Compound & Theory & Remark & Result \\
\hline
Si on S's site in free-standing monolayer 2H-WS2 & rev-vdW-DF2 & a lower bound, as the guest's own compounds aren't counted; not checked against measurements & formation energy when neutral (W-rich, with Si from diamond-structure Si) 2.74 eV; formation energy when neutral (S-rich, with Si from diamond-structure Si) 3.98 eV \\
Fe on Mo's site in free-standing monolayer 2H-MoTe2 & HSE06 hybrid DFT & a hybrid suits the metal reservoir poorly; not checked against measurements & formation energy when neutral (from bcc Fe and bcc Mo) 2.19 eV \\
substitutional defect S_Se in an unsupported 1T-PtSe2 sheet one monolayer thick & r²SCAN+rVV10 & not checked against measurements & formation energy when neutral (from α-S and solid Se) 0.00 eV \\
indium on the nitrogen site in freestanding monolayer h-BN & rev-vdW-DF2 & a lower bound, as the guest's own compounds aren't counted; not checked against measurements & formation energy when neutral (B-rich, with In from solid In) 5.71 eV; formation energy when neutral (N-rich, with In from solid In) 8.26 eV \\
Se-substitutional Pt in freestanding ML 2H-WSe2 & rev-vdW-DF2 & a lower bound, as the guest's own compounds aren't counted; not checked against measurements & formation energy when neutral (W-rich, with Pt from fcc Pt) 1.89 eV; formation energy when neutral (Se-rich, with Pt from fcc Pt) 2.63 eV \\
O on an inner site of S in free-standing monolayer TiS3 & HSE06 hybrid DFT & not checked against measurements & formation energy when neutral (from O2 gas and α-S) -1.42 eV \\
S-substitutional Cl in freestanding ML 2H-MoS2 & HSE06 hybrid DFT & a lower bound, as the guest's own compounds aren't counted; not checked against measurements & formation energy when neutral (Mo-rich, with Cl from Cl2 gas) -0.15 eV; formation energy when neutral (S-rich, with Cl from Cl2 gas) 1.31 eV \\
Mo-substitutional Sc in freestanding ML 2H-MoSe2 & rev-vdW-DF2 & a lower bound, as the guest's own compounds aren't counted; not checked against measurements & formation energy when neutral (Mo-rich, with Sc from hcp Sc) 0.05 eV; formation energy when neutral (Se-rich, with Sc from hcp Sc) -1.80 eV \\
a vacancy of Sn in free-standing monolayer SnSe (puckered) & rev-vdW-DF2 & not checked against measurements & formation energy when neutral (from α-Sn) 1.55 eV; formation energy when neutral (Sn-rich) 1.55 eV; formation energy when neutral (Se-rich) 0.86 eV \\
substitutional defect H_Se in an unsupported 1T-HfSe2 sheet one monolayer thick & rev-vdW-DF2 & depends on the cell's size; not checked against measurements & formation energy when neutral (from H2 gas and solid Se) 2.02 eV \\
substitutional defect Si_S in an unsupported 1T-HfS2 sheet one monolayer thick & r²SCAN+rVV10 & a lower bound, as the guest's own compounds aren't counted; not checked against measurements & formation energy when neutral (Hf-rich, with Si from diamond-structure Si) 2.72 eV; formation energy when neutral (S-rich, with Si from diamond-structure Si) 5.32 eV \\
N_Si defect in a free-standing WSi2N4 monolayer & rev-vdW-DF2 & not checked against measurements & formation energy when neutral (from N2 gas and diamond-structure Si) 8.90 eV \\
sulfur substituting for molybdenum in a free-standing 2H Janus MoSSe single layer & rev-vdW-DF2 & not checked against measurements & formation energy when neutral (from α-S and bcc Mo) 5.43 eV \\
carbon-doped penta-PdS2 monolayer, carbon on the sulfur site, free-standing & HSE06 hybrid DFT & a hybrid suits the metal reservoir poorly; a lower bound, as the guest's own compounds aren't counted; not checked against measurements & formation energy when neutral (S-rich, with C from graphite) 2.77 eV; formation energy when neutral (Pd-rich, with C from graphite) 2.12 eV \\
substitutional defect Bi_Sn in an unsupported 1T-SnS2 sheet one monolayer thick & rev-vdW-DF2 & not checked against measurements & formation energy when neutral (from solid Bi and α-Sn) 1.31 eV \\
substitutional defect Mo_Zr in an unsupported 1T-ZrS2 sheet one monolayer thick & r²SCAN+rVV10 & not checked against measurements & formation energy when neutral (from bcc Mo and hcp Zr) 4.11 eV \\
interstitial W inside the layer of free-standing Janus 2H-WSSe monolayer & r²SCAN+rVV10 & the same atoms are lower as another defect; not checked against measurements & formation energy when neutral (from bcc W) 5.95 eV \\
O on S's site in free-standing monolayer GaS & rev-vdW-DF2 & not checked against measurements & formation energy when neutral (from O2 gas and α-S) -1.41 eV \\
Cl_S point defect in unsupported puckered 2D GeS & r²SCAN+rVV10 & the same atoms are lower as another defect; not checked against measurements & formation energy when neutral (from Cl2 gas and α-S) 0.55 eV \\
Zn on Ge's site in free-standing monolayer GeSe (puckered) & r²SCAN+rVV10 & a lower bound, as the guest's own compounds aren't counted; not checked against measurements & formation energy when neutral (Ge-rich, with Zn from hcp Zn) -0.65 eV; formation energy when neutral (Se-rich, with Zn from hcp Zn) -0.82 eV \\
V_Se+V_Se pair on neighbouring sites spanning the layer of free-standing 1T-SnSe2 monolayer & rev-vdW-DF2 & depends on the cell's size; not checked against measurements & formation energy when neutral (from solid Se) 1.28 eV; formation energy when neutral (Sn-rich) 0.47 eV; formation energy when neutral (Se-rich) 1.28 eV \\
Te_P in free-standing monolayer phosphorene & rev-vdW-DF2 & not checked against measurements & formation energy when neutral (from solid Te and black P) 1.22 eV; formation energy when neutral (with P from the monolayer itself and the rest from the elements) 1.32 eV \\
substitutional defect Ta_Zr in an unsupported 1T-ZrSe2 sheet one monolayer thick & HSE06 hybrid DFT & not checked against measurements & formation energy when neutral (from bcc Ta and hcp Zr) 2.37 eV \\
Ge_Ga defect in a free-standing GaTe monolayer & rev-vdW-DF2 & a lower bound, as the guest's own compounds aren't counted; not checked against measurements & formation energy when neutral (Ga-rich, with Ge from diamond-structure Ge) 1.25 eV; formation energy when neutral (Te-rich, with Ge from diamond-structure Ge) 0.68 eV \\
Te on S's site in free-standing monolayer 1T-PtS2 & r²SCAN+rVV10 & not checked against measurements & formation energy when neutral (from solid Te and α-S) 0.33 eV \\